Simulation summary

At the HSE06+D3(BJ) level, an O vacancy with added H near the interface of amorphous Al2O3 on SnO(001) (2.7 Å into the SnO from interface 1) (remark: one site in one model; includes a wider rearrangement of the stack; the passivant doesn't stay bonded at the defect; an unsure charge correction; its depth differs with its charge; not checked against measurements) shows a passivation reaction energy (negative if exothermic) exchanging atoms with H2 molecules (Fermi level at mid-gap of SnO) of -0.82 eV.